Computed values

| Compound | System | Functional | Remark | Distance from the Mg atom to its nearest neighbour, O (charge -2) [Å] |
|---|---|---|---|---|
| C-type dysprosium sesquioxide | Mg interstitial defect | DD-RSH-CAM | this charge state isn't settled | 2.10 |